Calculated properties

Compound; Case; Theory; Remark; E(-1/-2) − E_V in terms of the 4H-SiC valence band edge [eV]
a C vacancy near the interface of nitrided SiO2 on the polar faces of 4H-SiC; 3.2 Å into the 4H-SiC from interface 2, the C face, (000-1), of 4H-SiC against nitrided SiO2, at a site bonded to 4 Si; r2SCAN; "one site in one model; one charge is only metastable; includes a wider rearrangement of the stack; involves a charge that breaks a bond of the interface's own; the same calculation in HSE06 missed its lab check"; 2.74